1. alpha-AlNaO2(11-20), 7.2 Å film: optB86b-vdW electron affinity 2.30 eV
2. Zn2HfSnO6 (space group P21/c), (010) surface, 5.4 Å film: LDA electron affinity 4.68 eV
3. ordered GeI0.5Br1.5, two-dimensional crystal: GGA-PBE electron affinity 3.98 eV
4. As4Br3P3, two-dimensional crystal: HSE (remark: doubtful) electron affinity 4.32 eV